Calculations on ZrTi3Fe4H4 [Fmm2] with DFT (PBEsol) yield an aggregate compressional wave velocity VP of 6.635 km/s, a transverse elastic wave velocity in the polycrystal of 3.394 km/s and a Debye temperature from elastic constants of 533.3 K.

With r2SCAN meta-GGA, we obtain for Ag3AsS4 [I-42m] a calculated E_gap of 0.78 eV.

With PBEsol+D3(BJ), we obtain for Cs5HF4 [I4/m] (remark: doubtful: it includes the strain energy of another functional's geometry) a formation enthalpy of -2.43 eV/atom.

With DFT (PBEsol), we obtain for HfTi11N16 [Pm] a formation enthalpy of -1.50 eV/atom.

Calculations on the (110) face of MgZr3Pt2PdAl2 [Amm2] (6.9 Å thick layer) with r²SCAN+SOC yield a DOS near EF (about ±0.2 eV) of 0.711 states/eV per atom.

With r2SCAN meta-GGA, we obtain for a V_K× center in KAgO2 [Pmmm] (32-atom supercell) an average nearest-neighbor outward relaxation at the defect site of -0.033 angstrom and a displacement d_max of the most displaced host atom of 0.472 angstrom.

With DFT-LDA, we obtain for Ge substituting for C (site 3 of 5) in Nb2Si3C5 [P3m1] (1 in 20) a DOS near EF (about ±0.4 eV) of 0.342 states/eV per atom.

With PET-OMat-S (machine-learned potential), we obtain for the (10-10) face of TaMoSi [P-62m] (11.9 Å thick layer) an E_surf of 2.59 J m-2.

Calculations on the (110) face of SrPo [Fm-3m] (11.9 Å thick layer) with revTPSS yield a valence band maximum below the vacuum level of 3.91 eV.

With DFT (PBEsol), we obtain for Cu substituting for Rh in HfRhNi2 [P4/mmm] (1 in 8) a DOS near EF (about ±0.4 eV) of 0.768 states/eV per atom and a maximum local spin moment of 0.000 μ_B.

Calculations on the (11-20) face of CoAl [P3m1] (5.3 Å thick layer) with HSE06 hybrid DFT yield a maximum local spin moment of 2.034 μ_B.

Calculations on MoRh6Ga [P4/mmm] with PET-MAD-S 1.6 (machine-learned potential) yield an average volume per atom of 13.9 A^3/atom.